First-principles data

According to MACE-MPA-0 (machine-learned potential), Li<sub>4</sub>Rh<sub>2</sub>ZnPb in R3m, rhombohedral (remark: without LO-TO splitting) has a highest phonon wavenumber at q = 0 (without LO–TO splitting) of 386 cm-1.

According to SevenNet-0 (machine-learned potential), In<sub>2</sub>GaAlS<sub>6</sub> in R3, rhombohedral (remark: without LO-TO splitting) has a highest phonon wavenumber at q = 0 (without LO–TO splitting) of 336 cm-1.

At the DFT-PBEsol level, trisodium orthovanadate in I-42m, tetragonal (remark: without LO-TO splitting) shows a highest phonon wavenumber at q = 0 (without LO–TO splitting) of 822 cm-1.

At the MACE-MPA-0 (machine-learned potential) level, CdZnSe2 in P3m1 (remark: without LO-TO splitting) shows a highest phonon wavenumber at q = 0 (without LO–TO splitting) of 190 cm-1.

According to DFT-PBE, BaCdBiF in P4/nmm, tetragonal (remark: without LO-TO splitting) has a highest phonon wavenumber at q = 0 (without LO–TO splitting) of 197 cm-1.

According to DFT-PBEsol, GaAl<sub>3</sub>As<sub>4</sub> in Amm2, orthorhombic (-1.2% biaxial strain in the (100) plane) (remark: without LO-TO splitting) has a highest phonon wavenumber at q = 0 (without LO–TO splitting) of 381 cm-1.

At the PET-OMat-S (machine-learned potential) level, Ta2WC3 in Cmcm (remark: without LO-TO splitting) shows a highest phonon wavenumber at q = 0 (without LO–TO splitting) of 645 cm-1.

At the PET-MAD-S 1.6 (machine-learned potential) level, cubic K2SnBr6 in Fm-3m (remark: without LO-TO splitting) shows a highest phonon wavenumber at q = 0 (without LO–TO splitting) of 216 cm-1.

At the PBE+D3(BJ) level, α-tin(II) oxide in P4/nmm, tetragonal (remark: without LO-TO splitting) shows a highest phonon wavenumber at q = 0 (without LO–TO splitting) of 450 cm-1.

According to GFN1-xTB (tight binding), Al<sub>4</sub>P<sub>3</sub>N in P-43m, cubic (remark: without LO-TO splitting) has a highest phonon wavenumber at q = 0 (without LO–TO splitting) of 382 cm-1.

According to DFT-PBEsol, nickel monoboride in Cmcm, orthorhombic (-0.75% uniaxial strain along [001]) (remark: without LO-TO splitting) has a highest phonon wavenumber at q = 0 (without LO–TO splitting) of 800 cm-1.

At the PBE+D3(BJ) level, bismuth tellurium chloride in P6<sub>3</sub>mc, hexagonal (+2% biaxial strain in the (0001) plane) (remark: without LO-TO splitting) shows a highest phonon wavenumber at q = 0 (without LO–TO splitting) of 186 cm-1.

At the DFT (LDA) level, Cu2SeI2 in Pmmm (remark: without LO-TO splitting) shows a highest phonon wavenumber at q = 0 (without LO–TO splitting) of 243 cm-1.

According to DFT (r2SCAN), LiGa in Fd-3m (remark: without LO-TO splitting) has a highest phonon wavenumber at q = 0 (without LO–TO splitting) of 360 cm-1.

According to DFT (LDA), a two-dimensional crystal of H<sub>2</sub>FeO<sub>2</sub> (-0.5% biaxial strain in its plane) (remark: without LO-TO splitting) has a highest phonon wavenumber at q = 0 (without LO–TO splitting) of 3571 cm-1.

At the DFT-PBE level, In2GaAsSb2 in P3m1 (at 6 GPa) (remark: without LO-TO splitting) shows a highest phonon wavenumber at q = 0 (without LO–TO splitting) of 230 cm-1.